PBEsol+U gives SnGeTi2O8 (P3) (remark: doubtful) a hole conductivity effective mass (directional harmonic mean) of 3.218 mₑ.

PBE gives BiSbS3 (Cc) a hole conductivity effective mass (directional harmonic mean) of 1.328 mₑ.

PBE gives MgSnO3 (magnesium metastannate) (C2/m) (same cell size and shape as CdSnO3) (remark: doubtful) a hole conductivity effective mass (directional harmonic mean) of 2.773 mₑ.

r2SCAN gives HgZn5S4Se2 (Cm) (under biaxial strain of +1.5% in the (001) plane, other dimensions fixed) a hole conductivity effective mass (directional harmonic mean) of 0.434 mₑ, a ΔE vs. the undeformed cell of 4.817 meV per atom and an average of the two in-plane principal stresses (tension taken as positive) of 2.305 GPa.

r2SCAN predicts that Sc2InN3 (P-3m1) (uniaxial [0001] strain of -2%) (remark: doubtful) has a hole conductivity effective mass (directional harmonic mean) of 0.584 mₑ.

PBEsol gives InGaAl2O6 (R3) (remark: doubtful) a hole conductivity effective mass (directional harmonic mean) of 1.637 mₑ.

PBEsol predicts that SrPbSn2O6 (I-42m) has a hole conductivity effective mass (directional harmonic mean) of 1.348 mₑ.

mBJ predicts that ordered OsGe0.25Si0.75 (R3) (biaxially strained by -3% in the (11-20) plane) has a hole conductivity effective mass (directional harmonic mean) of 0.975 mₑ.

PBEsol predicts that Sc2InAlN4 (P3m1) has a hole conductivity effective mass (directional harmonic mean) of 0.598 mₑ.

r2SCAN predicts that GaSc2BN4 (Pm) has a hole conductivity effective mass (directional harmonic mean) of 1.085 mₑ.

PBE gives a 2D form of BiSBr (bismuth thiobromide) (biaxially strained in plane by -0.75%) (remark: doubtful: the k-points may have missed a band edge, or a crossing of bands) a hole conductivity effective mass (directional harmonic mean) of 0.815 mₑ.

r2SCAN predicts that ordered Sn0.5Ge0.5S (Pmn21) has a hole conductivity effective mass (directional harmonic mean) of 0.368 mₑ.